Computed values

Compound	Symmetry	Case	measured	Theory	Remark	Surface energy γ [J/m²]
(100)-oriented MgIrP surface	Pnma, #62	film thickness 6.4 Å	-	LDA	doubtful: it includes the strain energy of another functional's geometry	1.56
(11-20)-oriented NaZrS2 surface	R-3m, #166	film thickness 7.2 Å	-	PET-OMat-S (machine-learned potential)	-	0.71
(100)-oriented Zr4N3 surface	I4/mmm, #139	film thickness 9.1 Å	-	PBEsol	-	1.68
(100)-oriented V4N3 surface	I4/mmm, #139	film thickness 4.0 Å	-	HSE06	doubtful: it includes the strain energy of another functional's geometry	1.25
LaYSeS	R3m	(11-20) surface, 8.0 Å film	-	mBEEF	doubtful: it includes the strain energy of another functional's geometry	0.92
Pd3CuZn	Cmcm	(110) surface, 7.9 Å film	-	LDA	doubtful: it includes the strain energy of another functional's geometry	2.08
(100)-oriented Cs2RbNbOF5 surface	I4mm, #107	film thickness 9.9 Å	-	AM05	doubtful: it includes the strain energy of another functional's geometry	0.29
(100)-oriented NiFe surface	P4/nmm, #129	film thickness 3.7 Å	-	r²SCAN	doubtful: it includes the strain energy of another functional's geometry	2.46
rock-salt InAs	Fm-3m	(110) surface, 12.0 Å film	InAs (F-43m): surface energy 0.43 J/m² (single crystal, (110) face, indentation)	vdW-DF-cx	-	0.72
(010)-oriented MgNiIn surface	Pnma, #62	film thickness 4.3 Å	-	r²SCAN	-	0.94
(010)-oriented Ba2PdPH surface	P21/m, #11	film thickness 8.8 Å	-	HSE06	-	0.50
(100)-oriented ScInCrF6 surface	C2, #5	film thickness 5.8 Å	-	HSE06	-	0.16